Task: estimate the HSE06+D3(BJ) result for an O vacancy near the interface of an amorphous Al2O3 layer on a WSe2 monolayer (4-coordinated site (all Al) in amorphous Al2O3, 4.1 Å away from interface 1) (remark: one site in one model; shallow levels aren't counted; includes a wider rearrangement of the stack; a lower structure may be missing).
Answer: charge state stable throughout the bandgap of single-layer WSe2 2 e